{"compound": "Ag₂Ba₂In", "space_group": "P4/mbm, No. 127", "method": "DFT-r2SCAN", "electrons per atom (filled shells, Ba 5p)": 6.0, "band centre from the Fermi level (filled shells, Ba 5p) [eV]": -14.07, "electrons per atom (filled shells, Ag 4d)": 9.9, "band centre from the Fermi level (filled shells, Ag 4d) [eV]": -4.98, "electrons per atom (filled shells, In 5s)": 1.7, "band centre from the Fermi level (filled shells, In 5s) [eV]": -4.96}
{"compound": "NaP₂S₆Y", "space_group": "P1̄, No. 2", "method": "DFT-r2SCAN", "electrons per atom (filled shells, Y 4d)": 1.7, "electrons per atom (filled shells, P 3p)": 2.9, "electrons per atom (filled shells, S 3p)": 4.6, "band centre from the valence band top (filled shells, S 3p) [eV]": -2.20}
{"compound": "GaOSY₃", "space_group": "P2₁/m, No. 11", "method": "DFT-r2SCAN", "electrons per atom (filled shells, O 2p)": 4.9, "band centre from the Fermi level (filled shells, O 2p) [eV]": -5.54, "electrons per atom (filled shells, S 3p)": 4.7, "band centre from the Fermi level (filled shells, S 3p) [eV]": -4.88}
{"compound": "BiLa₅", "space_group": "Cmmm, No. 65", "method": "DFT-r2SCAN", "electrons per atom (filled shells, La 5d)": 2.3, "band centre from the Fermi level (filled shells, La 5d) [eV]": -1.05, "electrons per atom (filled shells, La 4f)": 0.1, "band centre from the Fermi level (filled shells, La 4f) [eV]": -0.72, "electrons per atom (filled shells, Bi 6s)": 1.6, "band centre from the Fermi level (filled shells, Bi 6s) [eV]": -10.99}
{"compound": "TiRuRhIr", "space_group": "Pmmm", "method": "DFT-r2SCAN", "electrons per atom (filled shells, Ti 3d)": 2.8, "band centre from the Fermi level (filled shells, Ti 3d) [eV]": -2.37, "electrons per atom (filled shells, Ru 4d)": 7.3, "band centre from the Fermi level (filled shells, Ru 4d) [eV]": -2.61, "electrons per atom (filled shells, Rh 4d)": 8.2, "band centre from the Fermi level (filled shells, Rh 4d) [eV]": -2.99}
{"compound": "KO₅Sr₂U", "space_group": "Immm, No. 71", "method": "r2SCAN+U", "electrons per atom (filled shells, K 3p)": 6.0, "band centre from the valence band top (filled shells, K 3p) [eV]": -14.20, "electrons per atom (filled shells, U 6d)": 1.7, "band centre from the valence band top (filled shells, U 6d) [eV]": -3.94, "electrons per atom (filled shells, U 5f)": 2.6, "band centre from the valence band top (filled shells, U 5f) [eV]": -1.59}
{"compound": "Cr₃Mn₃O₁₆Te₂", "space_group": "P1, No. 1", "method": "r2SCAN+U", "electrons per atom (filled shells, Mn 3d)": 4.8, "band centre from the valence band top (filled shells, Mn 3d) [eV]": -4.74, "electrons per atom (filled shells, Cr 3d)": 4.1, "band centre from the valence band top (filled shells, Cr 3d) [eV]": -2.71, "electrons per atom (filled shells, Te 5s)": 0.7, "band centre from the valence band top (filled shells, Te 5s) [eV]": -11.23}
{"compound": "CoNi₂Sc₃", "space_group": "P4/mmm, No. 123", "method": "DFT-r2SCAN", "electrons per atom (filled shells, Sc 3d)": 2.0, "band centre from the Fermi level (filled shells, Sc 3d) [eV]": -2.10, "electrons per atom (filled shells, Co 3d)": 7.9, "band centre from the Fermi level (filled shells, Co 3d) [eV]": -1.99, "electrons per atom (filled shells, Ni 3d)": 8.9, "band centre from the Fermi level (filled shells, Ni 3d) [eV]": -2.17}
{"compound": "GeMoO₄", "space_group": "I4₁md, No. 109", "method": "r2SCAN+U", "electrons per atom (filled shells, Ge 4s)": 0.6, "band centre from the valence band top (filled shells, Ge 4s) [eV]": -9.08, "electrons per atom (filled shells, Ge 4p)": 0.9, "band centre from the valence band top (filled shells, Ge 4p) [eV]": -6.33, "electrons per atom (filled shells, Mo 4d)": 3.7, "band centre from the valence band top (filled shells, Mo 4d) [eV]": -4.02}
{"compound": "YbPtSi", "space_group": "Pnma", "method": "DFT-r2SCAN", "electrons per atom (filled shells, Si 3p)": 2.8, "band centre from the Fermi level (filled shells, Si 3p) [eV]": -3.44}
{"compound": "Bi₂CeO₄Te", "space_group": "P4/mmm, No. 123", "method": "r2SCAN+U", "electrons per atom (filled shells, Ce 5d)": 1.3, "band centre from the Fermi level (filled shells, Ce 5d) [eV]": -4.95, "electrons per atom (filled shells, Ce 4f)": 0.8, "band centre from the Fermi level (filled shells, Ce 4f) [eV]": -3.08, "electrons per atom (filled shells, Bi 6s)": 1.8, "band centre from the Fermi level (filled shells, Bi 6s) [eV]": -10.18}
{"compound": "CuAu-type InMg", "method": "DFT-r2SCAN", "electrons per atom (filled shells, In 5s)": 1.4, "band centre from the Fermi level (filled shells, In 5s) [eV]": -5.44, "electrons per atom (filled shells, In 5p)": 2.8, "band centre from the Fermi level (filled shells, In 5p) [eV]": -3.00}
{"compound": "C₄H₁₂Br₄CuN₂", "space_group": "C2/c, No. 15", "method": "r2SCAN+rVV10", "electrons per atom (filled shells, C 2p)": 2.8, "band centre from the valence band top (filled shells, C 2p) [eV]": -5.90, "electrons per atom (filled shells, Br 4p)": 5.6, "band centre from the valence band top (filled shells, Br 4p) [eV]": -1.43}
{"compound": "AlLaPt₄", "space_group": "Cmmm, No. 65", "method": "DFT-r2SCAN", "electrons per atom (filled shells, La 5d)": 2.0, "band centre from the Fermi level (filled shells, La 5d) [eV]": -3.39, "electrons per atom (filled shells, La 4f)": 0.2, "band centre from the Fermi level (filled shells, La 4f) [eV]": -2.41, "electrons per atom (filled shells, Pt 5d)": 9.0, "band centre from the Fermi level (filled shells, Pt 5d) [eV]": -3.41}
{"compound": "NSnTi₂", "space_group": "R3m, No. 160", "method": "DFT-r2SCAN", "electrons per atom (filled shells, Ti 3d)": 2.8, "band centre from the Fermi level (filled shells, Ti 3d) [eV]": -2.71, "electrons per atom (filled shells, Sn 5s)": 1.4, "band centre from the Fermi level (filled shells, Sn 5s) [eV]": -8.14, "electrons per atom (filled shells, Sn 5p)": 2.8, "band centre from the Fermi level (filled shells, Sn 5p) [eV]": -4.09}
{"compound": "MnPt3", "space_group": "I4/mmm", "method": "DFT-r2SCAN", "electrons per atom (filled shells, Mn 3d)": 5.5, "band centre from the Fermi level (filled shells, Mn 3d) [eV]": -3.06, "electrons per atom (filled shells, Pt 5d)": 9.0, "band centre from the Fermi level (filled shells, Pt 5d) [eV]": -3.43}